DFT results

compound  space group  theory  density of states within about 0.2 eV of the Fermi level [states/eV per atom]  spin polarisation near the Fermi level [%]  largest spin moment on one atom [μB]
Co2Pd3  C2/m, No. 12  PBEsol  1.047  -77.18  1.986